With HSE, we obtain for MgHg<sub>2</sub>Zn<sub>2</sub>Te<sub>5</sub> (space group Imm2, #44) (remark: without LO-TO splitting) a highest phonon wavenumber at q = 0 (without LO–TO splitting) of 280 1/cm. Calculations on RbNa<sub>2</sub>SbO<sub>4</sub> (space group I-42m, #121) (+2% biaxial strain in the (001) plane) with r²SCAN+D3(BJ) (remark: without LO-TO splitting) yield a highest phonon wavenumber at q = 0 (without LO–TO splitting) of 714 1/cm. Calculations on MgV2Br6 (space group C2/m) with rVV10 (remark: not the ground state; without LO-TO splitting) yield a highest phonon wavenumber at q = 0 (without LO–TO splitting) of 264 1/cm. With GGA-PBEsol, we obtain for NbPt<sub>3</sub> (space group Pm-3m, #221) (+1% biaxial strain in the (001) plane, other dimensions held) (remark: without LO-TO splitting) a highest phonon wavenumber at q = 0 (without LO–TO splitting) of 159 1/cm. With HSE, we obtain for VP (space group I41md) (remark: without LO-TO splitting) a highest phonon wavenumber at q = 0 (without LO–TO splitting) of 427 1/cm. With PBEsol+D3(BJ), we obtain for KMg<sub>4</sub>SbBi<sub>2</sub> (space group P4/mmm, #123) (+2.4% uniaxial strain along [001]) (remark: without LO-TO splitting) a highest phonon wavenumber at q = 0 (without LO–TO splitting) of 274 1/cm. Calculations on SrCa<sub>2</sub>Au<sub>3</sub> (space group P4/mmm, #123) with HSE (remark: without LO-TO splitting) yield a highest phonon wavenumber at q = 0 (without LO–TO splitting) of 186 1/cm. Calculations on BaPdN (space group P42/mmc) with MACE-MPA-0 (machine-learned potential) (remark: without LO-TO splitting) yield a highest phonon wavenumber at q = 0 (without LO–TO splitting) of 539 1/cm. Calculations on Rb<sub>2</sub>PdH<sub>6</sub> (space group Fm-3m, #225) with LDA (remark: without LO-TO splitting) yield a highest phonon wavenumber at q = 0 (without LO–TO splitting) of 1975 1/cm. Calculations on Co<sub>2</sub>HfSi<sub>2</sub> (space group I4/mmm, #139) (-0.75% biaxial strain in the (100) plane) with CHGNet 0.3.0 (machine-learned potential) (remark: without LO-TO splitting) yield a highest phonon wavenumber at q = 0 (without LO–TO splitting) of 396 1/cm. Calculations on ZrNbMn<sub>2</sub> (space group P4/mmm, #123) with PET-OMat-S (machine-learned potential) (remark: without LO-TO splitting) yield a highest phonon wavenumber at q = 0 (without LO–TO splitting) of 262 1/cm. With HISS, we obtain for PtPd<sub>2</sub>Cu (space group Cmmm, #65) (remark: without LO-TO splitting) a highest phonon wavenumber at q = 0 (without LO–TO splitting) of 243 1/cm. Calculations on In<sub>2</sub>MnZnF<sub>6</sub> (space group Fm-3m, #225) (+2% biaxial strain in the (110) plane, other dimensions held) with r²SCAN (remark: without LO-TO splitting) yield a highest phonon wavenumber at q = 0 (without LO–TO splitting) of 442 1/cm. With r²SCAN, we obtain for ordered Ta<sub>0.5</sub>Nb<sub>0.5</sub>W<sub>3</sub> (space group P4/mmm, #123) (remark: without LO-TO splitting) a highest phonon wavenumber at q = 0 (without LO–TO splitting) of 258 1/cm. With r²SCAN, we obtain for TlPd<sub>5</sub>As (space group P4/mmm, #123) (remark: without LO-TO splitting) a highest phonon wavenumber at q = 0 (without LO–TO splitting) of 226 1/cm. With PET-OMat-S (machine-learned potential), we obtain for YSH (space group P6<sub>3</sub>/mmc, #194) (-2% biaxial strain in the (11-20) plane) (remark: without LO-TO splitting) a highest phonon wavenumber at q = 0 (without LO–TO splitting) of 1226 1/cm.